formula  symmetry  case  functional  remark  result
CaMgO18Sn5Sr3Y2  P21/m  -  DFT-HSE06  -  formation energy -2.4 eV/atom
CNTi2  R-3m  -  anisotropic Eliashberg theory in r²SCAN  -  superconducting temperature by anisotropic Eliashberg theory in r2SCAN, with any correction for spin-orbit coupling 2.4 K
AlGaIn2Te4  P3m1  -  DFT-r2SCAN  -  density 5.00 g/cm³; energy above competing phases 25 meV/atom
Y2AgInTe4  R3m  (10-17) surface  r²SCAN+rVV10  -  surface energy 0.5 J/m2
CrF6Mo  R-3  temperature: 300  Boltzmann equation in r²SCAN+U+rVV10  -  mean width of the phonons, as a share of their frequency, at 300 K by the Boltzmann equation in r2SCAN+U 1.63 %; share of the lattice thermal conductivity that is tunnelling between modes at 300 K by the Boltzmann equation in r2SCAN+U 2.48 %
Al4C11Zr8  R-3m  spin-orbit: if heavy  phonons alone in r²SCAN, at 300 K  -  phonon-limited resistivity at 300 K 33.82 μΩ cm; mean free path of electrons at 300 K in r2SCAN, with any correction for spin-orbit coupling 14.7 nm
Ti2B2C  P63/mmc  -  DFT-PBEsol  -  volume 9 Å³/atom
Be5Mg6O24Si6Zn  P1  -  r²SCAN, quasi-harmonic to first order  -  mean linear thermal expansion at 300 K by r2SCAN 2.2 10⁻⁶/K; mean linear thermal expansion from 300 to 1000 K by r2SCAN 4.2 10⁻⁶/K; mean Grüneisen parameter at 300 K by r2SCAN 0.38; thermal pressure coefficient at 300 K by r2SCAN 0.92 MPa/K
Bi2K3O12V3  C2/c  -  DFT-r2SCAN  -  magnetic moment 0.0 μB/atom
Ca3N8NaNb4  R-3m  -  DFT-r2SCAN  -  shear modulus 142 GPa; Young's modulus 343 GPa
As3S4Si3W2  P312  -  DFT-HSE06  -  calculated band gap 1.6 eV
Cd6Nd2Se9  P-31m  -  DFT-r2SCAN  4f moments left out  magnetic moment 0.0 μB/atom
BeSb2Si  I-42d  -  DFT-r2SCAN  -  shear modulus 45 GPa; Young's modulus 109 GPa
Ga2N4SrTi (01-11)  P3121  -  DFT-r2SCAN  may be polar  surface energy 1.7 J/m2
Ge2SiO6  P42/mnm  -  DFT-HSE06  -  calculated band gap 4.8 eV
LiO  P63/mmc  temperature: 300  Boltzmann equation in PET-MAD, on a structure that the potential relaxed and DFT didn't  -  mean lattice thermal conductivity at 300 K by the Boltzmann equation in a learned potential 7.50 W/(m K); lattice thermal conductivity in its best direction at 300 K by the Boltzmann equation in a learned potential 8.04 W/(m K); lattice thermal conductivity in its worst direction at 300 K by the Boltzmann equation in a learned potential 6.43 W/(m K); ratio of the best direction's lattice thermal conductivity to the worst's at 300 K by the Boltzmann equation in a learned potential 1.25; mean lattice thermal conductivity with one isotope of each element at 300 K by the Boltzmann equation in a learned potential 7.62 W/(m K); mean width of the phonons, as a share of their frequency, at 300 K by the Boltzmann equation in a learned potential 3.80 %
LiNbO2  P63/mmc  temperature: 300  DFT-r2SCAN  -  lattice thermal conductivity in its best direction at 300 K by the Boltzmann equation in r2SCAN 27.20 W/(m K); mean lattice thermal conductivity with one isotope of each element at 300 K by the Boltzmann equation in r2SCAN 20.15 W/(m K); share of the heat-carrying phonons' scattering that is by four-phonon collisions at 300 K by the Boltzmann equation in r2SCAN 17.0 %; free path beyond which half of the heat is carried at 300 K by the Boltzmann equation in r2SCAN 22.2 nm; lattice thermal conductivity along a at 300 K by the Boltzmann equation in r2SCAN 27.20 W/(m K); lattice thermal conductivity along b at 300 K by the Boltzmann equation in r2SCAN 27.20 W/(m K)
LaO19Pa7  R3m  temperature: 300  DFT-r2SCAN  -  lattice thermal conductivity in its best direction at 300 K by the Boltzmann equation in r2SCAN 5.54 W/(m K); mean lattice thermal conductivity with one isotope of each element at 300 K by the Boltzmann equation in r2SCAN 4.77 W/(m K); share of the heat-carrying phonons' scattering that is by four-phonon collisions at 300 K by the Boltzmann equation in r2SCAN 4.4 %; free path beyond which half of the heat is carried at 300 K by the Boltzmann equation in r2SCAN 17.9 nm; lattice thermal conductivity along a at 300 K by the Boltzmann equation in r2SCAN 5.54 W/(m K); lattice thermal conductivity along b at 300 K by the Boltzmann equation in r2SCAN 5.54 W/(m K)
Al6O13Ra4  I-43m  temperature: 300  Boltzmann equation in PET-MAD, on a structure that the potential relaxed and DFT didn't  -  share of the lattice thermal conductivity that is tunnelling between modes at 300 K by the Boltzmann equation in a learned potential 23.87 %; share of the heat-carrying phonons' scattering that is by four-phonon collisions at 300 K by the Boltzmann equation in a learned potential 6.1 %; free path beyond which half of the heat is carried at 300 K by the Boltzmann equation in a learned potential 7.2 nm; lattice thermal conductivity along a at 300 K by the Boltzmann equation in a learned potential 1.72 W/(m K); lattice thermal conductivity along b at 300 K by the Boltzmann equation in a learned potential 1.72 W/(m K); lattice thermal conductivity along c at 300 K by the Boltzmann equation in a learned potential 1.72 W/(m K)
CaFe2Na3O12P3  C2/c  -  r²SCAN+U  -  magnetic moment 0.0 μB/atom
AlNbO6Ti  P42nm  -  r²SCAN with the gap of HSE06, with independent particles  -  highest principal refractive index at 450 nm 2.51
WSi2As4  R3m  -  DFT-r2SCAN  -  volume 22 Å³/atom
GdNaO6Ti2  Cmc21  -  DFT-r2SCAN  -  shear modulus 72 GPa; Young's modulus 182 GPa
Ba2CsGaTe4  Pnma  -  r²SCAN+rVV10  -  shear modulus 10 GPa; Young's modulus 27 GPa
AlF4NO  Pc  temperature: 600  PET-MAD corrected by r²SCAN+rVV10, by classical dynamics  -  mean linear thermal expansion from 300 K to 600 K in dynamics under a potential corrected by DFT 27.2 10⁻⁶/K
AuLaO2  R-3m  -  G0W0 with the Bethe-Salpeter equation (from r²SCAN)  estimated for the indirect exciton, with the direct one at 3.82 eV  calculated optical gap by G0W0 and the Bethe-Salpeter equation 3.72 eV
layered perovskite La2O7Ti2  P21  gap: HSE06, wavelength: 193, period: 100, width: 30, height: 150  Meep, on r²SCAN with the gap of HSE06  -  wire-grid extinction ratio at 193 nm 40.0 dB; wire-grid transmittance at 193 nm 26 %
CsMgAlF6  Imma  -  DFT-r2SCAN  -  shear modulus 43 GPa; Young's modulus 106 GPa
As23B23GeSi  P3m1  temperature: 300  r²SCAN+rVV10  -  share of the heat-carrying phonons' scattering that is by four-phonon collisions at 300 K by the Boltzmann equation in r2SCAN 13.5 %; free path beyond which half of the heat is carried at 300 K by the Boltzmann equation in r2SCAN 510.2 nm
FeVF4  Cmmm  -  r²SCAN+U  -  shear modulus 33 GPa; Young's modulus 90 GPa
Au2CsIn3  R-3m  -  DFT-r2SCAN  -  formation energy -0.3 eV/atom
GeSc3Te2 (130)  Immm  -  r²SCAN+rVV10  -  work function 3.6 eV